DFT results

At the r²SCAN level, ZrTaP (Pnma) shows a states at the Fermi level of 0.45 per eV per atom.
At the r²SCAN level, trigonal Pd$_2$YLiP$_2$ (P$\bar{3}$m1) shows a states at the Fermi level of 0.39 per eV per atom.